{"compound": "bare RuAl(110)", "system": "N atom (bonded to 3 C, and to Ru of the surface) of intact adsorbed NMe3, coverage 1.00 per nm²", "method": "r2SCAN ΔSCF on r2SCAN+rVV10 geometries", "remark": "not checked against measurements", "core-level N 1s binding-energy shift (relative to N bonded to 3 C in gaseous NMe3, after adding the adsorbate-free surface's work function) [eV]": 0.13, "initial-state part of the N 1s shift (relative to N bonded to 3 C in gaseous NMe3, after adding the adsorbate-free surface's work function) [eV]": 2.69, "final-state (screening) part of the N 1s shift (relative to N bonded to 3 C in gaseous NMe3, after adding the adsorbate-free surface's work function) [eV]": -2.56}
{"compound": "wurtzite-type Al₀.₇₅Sc₀.₂₅N containing O at 6.25% of anion sites and charge-balancing cation vacancies at 2.08% of cation sites", "system": "(0001) film, εxx = εyy = +1%, single SQS cell (Al₃₅Sc₁₂N₄₅O₃)", "method": "r2SCAN+rVV10", "mean Born effective charge of O, ⊥ c [e]": -2.05, "mean transverse (Born) effective charge Z*T of O for displacement and polarization along c [e]": -2.86}
{"compound": "polar o-Hf₀.₅Zr₀.₅O₂ co-doped on the cation sublattice with La (12.5%) and Ta (12.5%)", "system": "0 GPa, Hf₁₂Zr₁₂La₄Ta₄O₆₄ quasirandom supercell, single configuration, single domain, 1-axis on the long axis, 3-axis on the polarization vector as defined from cubic fluorite", "method": "PBEsol", "remark": "not checked against measurements; the polar phase is strongly distorted", "piezoelectric tensor component e33 [C m⁻²]": -3.13, "piezoelectric tensor component e31 [C m⁻²]": -2.59, "piezoelectric tensor component e32 [C m⁻²]": -2.64, "piezoelectric tensor component e15 [C m⁻²]": -0.32, "piezoelectric tensor component e24 [C m⁻²]": 1.30}
{"compound": "the aqueous equilibrium [WO2(H3SiO4)(OH)(H2O)2] + H4SiO4 ⇌ [WO2(H3SiO4)2(H2O)2] + H2O", "system": "ligand, in any protonation state: silicate", "method": "PBE0-D3(BJ)/SMD//B3LYP-D4 with no outer waters", "remark": "not checked against measurements, and ωB97M-V/SMD's mean absolute error on binding constants is 8.1 log units", "logarithmic equilibrium constant log K at 25 °C": 0.6}